- In5 Se8 (No. 119), V_{Se}[0] (3-fold site), 26-atom cell, Se-rich: SevenNet-l3i5 (machine-learned potential) (remark: doubtful: it relaxed to a cell whose proportions differ from the given one's by over 8%) energy of formation 0.1 eV
- Ga2 S1 Se1, Se_{Ga}[0] (next to 1 Ga, 1 S and 2 Se) in a sheet, 32-atom cell, from the pure elements: r2SCAN meta-GGA energy of formation 3.1 eV
- C1 Na2 S3 (No. 15), Liᵢ[0], 36-atom cell, from the pure elements: r2SCAN meta-GGA energy of formation -0.6 eV
- La2 Pt2 Y1 (No. 127), Y_{La}[0], 30-atom cell, from the pure elements: MACE-MPA-0 (machine-learned potential) energy of formation -0.1 eV